Computed values

| Compound | Case | Functional | Remark | Initial-state Zn 1s binding-energy shift (relative to its element's mean in the defect-free film) [eV] | Initial-state Zn 1s binding-energy shift (relative to the same atom without the defect) [eV] |
|---|---|---|---|---|---|
| underdense amorphous InGaZnO₄ of density 4.75 g/cm³ | Zn atom (bonded to 4 O; 3.25 Å from the defect) at an O vacancy (charge 0; the missing O was bonded to 2 In and 1 Ga; nearest metals Ga at 1.9 Å, In at 1.9 Å, In at 2.4 Å, Zn at 3.3 Å and Zn at 3.4 Å) | r²SCAN | not checked against measurements; a learned potential made the glass; the structure isn't a minimum in HSE06; with the core hole its sign may differ | 0.45 | 0.23 |